MgMn3Te4 (P-4m2)
functional: r2SCAN+rVV10 and PBEsol+U
optical permittivity ε_opt: 6.43
ionic contribution to the dielectric constant: 2.07
refraction index: 2.54
birefringence δ: 0.015
optical reflectivity at photon energies below Eg: 0.189
electronic dipole polarizability: 38.8 Å³ per formula unit

C16 copper dialuminide
functional: DFT-r2SCAN
SC gap: 0.065 meV
London penetration length: 27 nm
superconducting coherence length: 2600 nm
electronic heat capacity coefficient renormalised by electron-phonon coupling: 3.1 mJ/(K² mol of formula units)
N_↑(EF) + N_↓(EF): 0.31 per eV per atom
plasma frequency: 8.7 eV

MgGe2Te3 (Immm, no. 71)
functional: r2SCAN+rVV10
mean atomic volume: 26.3 Å³/atom

PbCl2-type tin dichloride
functional: r2SCAN+rVV10
remark: without LO-TO splitting
highest-frequency Γ mode without LO–TO splitting: 254 cm-1

LaAg2BiS4 (P2/m, no. 10)
functional: HSE06 + SOC
σ/τ (undoped, 600 K): 0.00027 ×10¹⁸ per Ω m s
σ/τ (undoped, 900 K): 0.017 ×10¹⁸ per Ω m s

CdSbS2Br (C2/m)
functional: r2SCAN+rVV10
energy above the convex hull: 0.0 meV atom⁻¹
cohesive energy: 3.00 eV/atom
ρ: 5.12 g/cm^3
formation energy with SOC: -0.643 eV/atom

Cd2Mn3O8 (C2/m), at 300 K
functional: r2SCAN+U
percentage ratio of third-order to harmonic forces under classical thermal sampling: 14
4ph percentage of the scattering rate of heat-carrying modes: 5
percentage of lattice thermal conductivity from wave-like tunnelling: 3

Sn2Sb2Te5 (P-3m1)
functional: r2SCAN and r2SCAN+rVV10
highest polar LO phonon frequency: 161 cm-1

AgZn2BO4 (I-42m, no. 121), hole carriers
functional: r2SCAN + SOC
remark: The undoped crystal's own electrons and holes change the coefficient by 10 μV/K or more up to 10¹⁹ per cm³ at 900 K, and the second set's often at heavier doping and lower temperature too. Those values hang on the gap, and on giving electrons and holes the same relaxation time. r2SCAN usually makes a gap too narrow. HSE06 gives these bands a gap of 2.09 eV
thermopower S with 1e+18 carriers/cm³ at 600 K: 776 μV K⁻¹
thermopower S with 1e+19 carriers/cm³ at 600 K: 580 μV K⁻¹
thermopower S with 1e+20 carriers/cm³ at 600 K: 382 μV K⁻¹
thermopower S with 1e+21 carriers/cm³ at 600 K: 191 μV K⁻¹

lunar caustic (AgNO3) (R3c, no. 161)
functional: DFT-r2SCAN
remark: signs depend on the cell's orientation
electronic contribution to the Pockels coefficient r13: -2.01 pm/V
electronic contribution to the Pockels coefficient r33: -2.42 pm/V
electronic contribution to the Pockels coefficient r51: -3.00 pm/V
electronic contribution to the Pockels coefficient r22: 2.72 pm/V

Ba3Fe2O5Te (P4/mmm, no. 123), at 300 kelvin
functional: DFT-r2SCAN
lattice thermal conductivity κL: 2.7 W/m·K
lattice thermal conductivity without isotope scattering: 2.7 W/m·K
lattice thermal conductivity of a polycrystal with 100 nm grains: 2.2 W/m·K
phononic thermal diffusivity: 1.3 mm²/s
isochoric heat capacity per unit volume: 2.04 MJ/(m³ K)
heat-capacity-weighted anharmonic phonon linewidth as a percentage of frequency: 6.6

orthorhombic perovskite strontium hafnium oxide (Pnma, no. 62)
functional: DFT-r2SCAN
phonon frequency ω of the mode with the highest Raman intensity: 420 cm-1
percent area of the most intense Raman band: 16
Raman efficiency (strongest line): 20 ×10⁻⁹ per cm per sr
Raman scattering efficiency integrated over the whole spectrum: 120 ×10⁻⁹ per cm per sr
mean ε∞: 4.08

Fe5Ga (Cmmm, no. 65)
functional: DFT-r2SCAN
percent change in lattice parameter a per 1% change in volume: 0.25
Δb/b (%) per 1% ΔV/V: 0.24
percentage change in lattice constant c for a volume change of 1%: 0.51

Sr(IO3)2·H2O (C2/c, no. 15), CB electrons
functional: HSE06 + SOC
thermopower S with 1e+18 carriers/cm³ at room temperature: -581 μV K⁻¹
thermopower S with 1e+19 carriers/cm³ at room temperature: -384 μV K⁻¹
thermopower S with 1e+20 carriers/cm³ at room temperature: -199 μV K⁻¹
thermopower S with 1e+21 carriers/cm³ at room temperature: -66 μV K⁻¹

Mg2Nb2O7 (P-1, no. 2), hole carriers
functional: r2SCAN + SOC
thermopower S with 1e+18 carriers/cm³ at room temperature: 682 μV K⁻¹
thermopower S with 1e+19 carriers/cm³ at room temperature: 484 μV K⁻¹
thermopower S with 1e+20 carriers/cm³ at room temperature: 290 μV K⁻¹
thermopower S with 1e+21 carriers/cm³ at room temperature: 130 μV K⁻¹

Ni4TiGeO8 (F-43m, no. 216)
functional: r2SCAN+U
highest phonon frequency ω_max: 787 cm-1
average phonon frequency: 377 cm-1
ΘD from the first moment of the phonon DOS: 723 K
max. phononic bandgap width: 132 cm-1
energy of zero-point lattice vibrations: 70.1 meV atom⁻¹
specific heat at constant volume at 298 K: 0.543 J/g·K